First-principles data

interstitial carbon impurity at the (113) twin interface in C54 TiSi2, 1.4 solute atoms per nm², with a the shortest axis and c the longest
functional: r²SCAN
shortest C-Si distance: 1.88 Å
shortest C-Ti distance: 2.03 Å
Bader charge of the C solute: -2.25 e
expansion normal to the boundary, relative to the clean one: 0.07 Å